CuNbF6 (space group R-3)
functional: the Bethe-Salpeter equation (on r2SCAN's bands)
Bethe-Salpeter binding energy Eb of the first singlet exciton: 0.588 eV
energy separation from S1 to the first bright excitonic state: 0.000 meV
total oscillator strength f_tot of the first bright exciton: 2.08 per nm³
exciton singlet–triplet splitting: 123.0 meV

ordered Cs0.5Rb0.5Cl (space group P4/mmm)
functional: the Bethe-Salpeter equation (on r2SCAN's bands)
Bethe-Salpeter binding energy Eb of the first singlet exciton: 0.942 eV
energy separation from S1 to the first bright excitonic state: 0.000 meV
energy of the first non-dark singlet exciton relative to the lowest singlet: 0.000 meV
total oscillator strength f_tot of the first bright exciton: 3.69 per nm³
lowest bright exciton oscillator strength for optimally polarised light: 5.5 per nm³
exciton singlet–triplet splitting: 146.0 meV

Ba2HfSbO6 (space group R3m), gap: G0W0
functional: the Bethe-Salpeter equation (on r2SCAN's bands)
Bethe-Salpeter binding energy Eb of the first singlet exciton: 0.497 eV
energy separation from S1 to the first bright excitonic state: 0.000 meV
energy of the first non-dark singlet exciton relative to the lowest singlet: 0.000 meV
total oscillator strength f_tot of the first bright exciton: 1.72 per nm³
lowest bright exciton oscillator strength for optimally polarised light: 2.6 per nm³
exciton singlet–triplet splitting: 244.1 meV

CsCuSe (space group Cmcm)
functional: the Bethe-Salpeter equation (on r2SCAN's bands)
Bethe-Salpeter binding energy Eb of the first singlet exciton: 0.578 eV
energy separation from S1 to the first bright excitonic state: 337 meV
energy of the first non-dark singlet exciton relative to the lowest singlet: 0.000 meV
total oscillator strength f_tot of the first bright exciton: 0.87 per nm³
lowest bright exciton oscillator strength for optimally polarised light: 2.6 per nm³
exciton singlet–triplet splitting: 27.5 meV

AgBeF3 (space group Cmc21)
functional: the Bethe-Salpeter equation (on r2SCAN's bands)
Bethe-Salpeter binding energy Eb of the first singlet exciton: 1.656 eV
energy separation from S1 to the first bright excitonic state: 535 meV
total oscillator strength f_tot of the first bright exciton: 0.12 per nm³
lowest bright exciton oscillator strength for optimally polarised light: 0.4 per nm³
exciton singlet–triplet splitting: 384.9 meV

CsOCN (caesium cyanate) (space group Ima2), gap: HSE06
functional: the Bethe-Salpeter equation (on r2SCAN's bands)
Bethe-Salpeter binding energy Eb of the first singlet exciton: 1.814 eV
energy of the first non-dark singlet exciton relative to the lowest singlet: 48 meV
exciton singlet–triplet splitting: 1048.5 meV

elpasolite Cs2KScCl6 (space group Fm-3m)
functional: the Bethe-Salpeter equation (on r2SCAN's bands)
Bethe-Salpeter binding energy Eb of the first singlet exciton: 2.115 eV
energy separation from S1 to the first bright excitonic state: 408 meV
total oscillator strength f_tot of the first bright exciton: 1.11 per nm³
exciton singlet–triplet splitting: 131.0 meV

zircon lutetium vanadate, gap: G0W0
functional: the Bethe-Salpeter equation (on r2SCAN's bands)
Bethe-Salpeter binding energy Eb of the first singlet exciton: 1.214 eV
exciton singlet–triplet splitting: 356.8 meV

SbO2F (space group Cc)
functional: the Bethe-Salpeter equation (on r2SCAN's bands)
Bethe-Salpeter binding energy Eb of the first singlet exciton: 0.476 eV
energy separation from S1 to the first bright excitonic state: 143 meV
total oscillator strength f_tot of the first bright exciton: 0.41 per nm³
exciton singlet–triplet splitting: 145.5 meV

Sr2CdBr2Cl4 (space group C2)
functional: the Bethe-Salpeter equation (on r2SCAN's bands)
Bethe-Salpeter binding energy Eb of the first singlet exciton: 0.469 eV

CdClF (space group R-3m)
functional: the Bethe-Salpeter equation (on r2SCAN's bands)
Bethe-Salpeter binding energy Eb of the first singlet exciton: 0.564 eV
energy separation from S1 to the first bright excitonic state: 0.000 meV
total oscillator strength f_tot of the first bright exciton: 1.80 per nm³
exciton singlet–triplet splitting: 71.6 meV

SrCl2 (strontium dichloride) (space group P4/nmm), gap: G0W0
functional: the Bethe-Salpeter equation (on r2SCAN's bands)
Bethe-Salpeter binding energy Eb of the first singlet exciton: 0.693 eV
energy separation from S1 to the first bright excitonic state: 0.000 meV
total oscillator strength f_tot of the first bright exciton: 2.85 per nm³
exciton singlet–triplet splitting: 119.6 meV

inverse perovskite barium lithium hydride
functional: the Bethe-Salpeter equation (on r2SCAN's bands)
Bethe-Salpeter binding energy Eb of the first singlet exciton: 0.189 eV
energy separation from S1 to the first bright excitonic state: 0.000 meV
total oscillator strength f_tot of the first bright exciton: 1.18 per nm³
lowest bright exciton oscillator strength for optimally polarised light: 1.2 per nm³
exciton singlet–triplet splitting: 25.6 meV

CaAlB3O7 (space group Cmme), gap: G0W0
functional: the Bethe-Salpeter equation (on r2SCAN's bands)
Bethe-Salpeter binding energy Eb of the first singlet exciton: 0.889 eV
energy separation from S1 to the first bright excitonic state: 179 meV
energy of the first non-dark singlet exciton relative to the lowest singlet: 0.000 meV
total oscillator strength f_tot of the first bright exciton: 0.26 per nm³
lowest bright exciton oscillator strength for optimally polarised light: 0.8 per nm³
exciton singlet–triplet splitting: 40.4 meV

GeNF (space group Pca21)
functional: the Bethe-Salpeter equation (on r2SCAN's bands)
Bethe-Salpeter binding energy Eb of the first singlet exciton: 0.456 eV
energy separation from S1 to the first bright excitonic state: 0.000 meV
total oscillator strength f_tot of the first bright exciton: 0.44 per nm³
exciton singlet–triplet splitting: 230.7 meV

CsLi2BrCl2 (space group Immm)
functional: the Bethe-Salpeter equation (on r2SCAN's bands)
Bethe-Salpeter binding energy Eb of the first singlet exciton: 0.950 eV
energy separation from S1 to the first bright excitonic state: 0.000 meV
energy of the first non-dark singlet exciton relative to the lowest singlet: 0.000 meV
total oscillator strength f_tot of the first bright exciton: 1.43 per nm³
lowest bright exciton oscillator strength for optimally polarised light: 4.3 per nm³
exciton singlet–triplet splitting: 179.5 meV

Rb2KH2(BH4) (space group P3m1)
functional: the Bethe-Salpeter equation (on r2SCAN's bands)
Bethe-Salpeter binding energy Eb of the first singlet exciton: 1.334 eV
energy separation from S1 to the first bright excitonic state: 0.000 meV
total oscillator strength f_tot of the first bright exciton: 3.05 per nm³
lowest bright exciton oscillator strength for optimally polarised light: 4.6 per nm³
exciton singlet–triplet splitting: 502.4 meV

BrCl (space group Cmcm)
functional: the Bethe-Salpeter equation (on r2SCAN's bands)
Bethe-Salpeter binding energy Eb of the first singlet exciton: 1.302 eV
energy separation from S1 to the first bright excitonic state: 991 meV
total oscillator strength f_tot of the first bright exciton: 16.80 per nm³
lowest bright exciton oscillator strength for optimally polarised light: 50.4 per nm³
exciton singlet–triplet splitting: 574.9 meV

Rb2NaYCl6 (space group Fm-3m)
functional: the Bethe-Salpeter equation (on r2SCAN's bands)
Bethe-Salpeter binding energy Eb of the first singlet exciton: 1.912 eV
energy separation from S1 to the first bright excitonic state: 418 meV
total oscillator strength f_tot of the first bright exciton: 2.88 per nm³
lowest bright exciton oscillator strength for optimally polarised light: 2.9 per nm³
exciton singlet–triplet splitting: 196.6 meV

CsKSnF4 (space group Pnma)
functional: the Bethe-Salpeter equation (on r2SCAN's bands)
Bethe-Salpeter binding energy Eb of the first singlet exciton: 1.024 eV
energy separation from S1 to the first bright excitonic state: 5 meV
energy of the first non-dark singlet exciton relative to the lowest singlet: 5 meV
total oscillator strength f_tot of the first bright exciton: 2.70 per nm³
lowest bright exciton oscillator strength for optimally polarised light: 8.1 per nm³
exciton singlet–triplet splitting: 414.2 meV

Hg2BOF3 (space group Cm)
functional: the Bethe-Salpeter equation (on r2SCAN's bands)
Bethe-Salpeter binding energy Eb of the first singlet exciton: 0.521 eV
energy separation from S1 to the first bright excitonic state: 0.000 meV
energy of the first non-dark singlet exciton relative to the lowest singlet: 0.000 meV
total oscillator strength f_tot of the first bright exciton: 5.60 per nm³
lowest bright exciton oscillator strength for optimally polarised light: 16.8 per nm³
exciton singlet–triplet splitting: 392.0 meV

LiSi(HF2)F4 (space group C2/c), gap: G0W0
functional: the Bethe-Salpeter equation (on r2SCAN's bands)
Bethe-Salpeter binding energy Eb of the first singlet exciton: 2.212 eV
energy separation from S1 to the first bright excitonic state: 609 meV
energy of the first non-dark singlet exciton relative to the lowest singlet: 609 meV
total oscillator strength f_tot of the first bright exciton: 0.48 per nm³
lowest bright exciton oscillator strength for optimally polarised light: 1.5 per nm³
exciton singlet–triplet splitting: 184.8 meV

AgScF6 (space group P21/c)
functional: the Bethe-Salpeter equation (on r2SCAN's bands)
Bethe-Salpeter binding energy Eb of the first singlet exciton: 1.583 eV
offset of the lowest optically bright exciton above S1: 601 meV
total oscillator strength f_tot of the first bright exciton: 0.79 per nm³
lowest bright exciton oscillator strength for optimally polarised light: 2.4 per nm³
exciton singlet–triplet splitting: 518.4 meV

CeSiO4 (cerium(IV) orthosilicate) (space group I41/amd)
functional: the Bethe-Salpeter equation (on r2SCAN's bands)
Bethe-Salpeter binding energy Eb of the first singlet exciton: 0.800 eV
energy separation from S1 to the first bright excitonic state: 0.000 meV
energy of the first non-dark singlet exciton relative to the lowest singlet: 0.000 meV
total oscillator strength f_tot of the first bright exciton: 1.35 per nm³
lowest bright exciton oscillator strength for optimally polarised light: 2.0 per nm³
exciton singlet–triplet splitting: 60.5 meV